Computed values

Crystal & Space group & Functional & Electron affinity of an isolated layer [eV] & Geometric thickness of one layer (without vdW radii) [Å] & Repeat distance per layer in the bulk [Å] & Shortest interlayer contact [Å] \\
\hline
YInI4 & C2/m & r²SCAN+rVV10 & 3.86 & 3.57 & 6.78 & 4.14 \\